{"compound": "CuPd₈Y₃", "space_group": "No. 160", "method": "DFT (r2SCAN)", "λ_dip (reflectance) [nm]": 700, "reflectance at the dip [%]": 51}
{"compound": "ordered V₂W₀.₅Mo₀.₅", "space_group": "No. 216", "method": "DFT (r2SCAN)", "λ_dip (reflectance) [nm]": 700, "reflectance at the dip [%]": 57}
{"compound": "ordered CuGe₀.₅Si₀.₅Te₂", "space_group": "No. 42", "method": "r2SCAN+rVV10", "λ_dip (reflectance) [nm]": 630, "reflectance at the dip [%]": 36}
{"compound": "LiMg₃Rh₂", "space_group": "No. 164", "method": "DFT (r2SCAN)", "λ_dip (reflectance) [nm]": 420, "reflectance at the dip [%]": 48}